Computed values

thermal ALD of Ir on Ir(111) from Ir(cod)Cp, then O2, then H2, doses: 10 Pa for 2 s then 100 Pa for 10 s then 100 Pa for 10 s, with 5 s purges, cod: 1,5-cyclooctadiene; a mean-field microkinetic model on rev-vdW-DF2 (worse than guessing on published processes) (remark: this model missed its lab check; the model has no sink for the precursor's carbon, so any that stays limits growth; etching; that may be false, as this functional puts deposition too far uphill; the outcome rests on a by-product's vapour pressure, which is very unsure; etching may be this functional's error); net Ir growth per cycle (400 °C): -5.5 atoms/nm²